First-principles data

r²SCAN predicts that Mn2Rh (Cmcm) has a ρλ product along the least favorable axis of 46.9 ×10⁻¹⁶ Ω m².
r²SCAN gives triclinic Eu2AsO7C (P-1, no. 2) an average atomic basin volume of europium from Bader analysis of 16.2 Å^3, an average atomic basin volume of carbon from Bader analysis of 2.9 Å^3, an average atomic basin volume of arsenic from Bader analysis of 7.7 Å^3 and an average atomic basin volume of oxygen from Bader analysis of 14.1 Å^3.